Simulation summary

| crystal | space group | system | functional | D(E) averaged from about 0.4 eV below to about 0.4 eV above EF [states/eV per atom] |
|---|---|---|---|---|
| Sc₂Rh₅CuB₂ | P4/mbm | neutral Cu on the Rh site (4-fold site), 40-atom cell | HISS | 0.303 |